Calculated properties

Calculations on the LaOSe(100) surface [P2_1/c] with r2SCAN (remark: may be polar) yield a surface energy of 1.46 J m⁻².